Calculated properties

ScPdAs in F-43m by HSE → calculated min. direct gap 1.057 eV
tetragonal SrPtZn in P4/nmm, tetragonal by HSE (remark: doubtful: it includes the strain energy of another functional's geometry) → E$_{form}$ -0.74 eV per atom
monoclinic LiAgAl$_2$Te$_2$Se$_2$ in C2, monoclinic by PET-OMat-S (machine-learned potential) → bulk modulus B$_0$ 39 GPa
trigonal InGa$_2$AsSb$_2$ in P3m1, trigonal, (0001)-plane biaxial strain: -2.4% by r²SCAN → calculated bandgap energy 0.00 eV